Simulation summary

According to HISS, an O vacancy with extra NH, near the a-Al₂O₃/a-InGa₃Zn₂O₈ interface (0.3 Å deep in a-InGa₃Zn₂O₈, measured from interface 1) (remark: one site in one model; shallow levels aren't counted; the passivant doesn't stay bonded at the defect) has a thermodynamically stable charge state with EF at the valence band maximum of amorphous InGa₃Zn₂O₈ of 2 e and a defect charge state with the Fermi level at the conduction band edge of amorphous InGa₃Zn₂O₈ of 0.00 e.